We ran HSE06 on Ba at the In position in cubic indium oxide (S6 site of the In sublattice, net charge -1) (remark: rough, as an atom is too loosely held to be harmonic) and found that its stretching force constant between Ba and O (the 3 nearest O) is 4.2 eV/Å² and its stretching force constant between Ba and O (the 4th to 6th nearest O) is 2.6 eV/Å².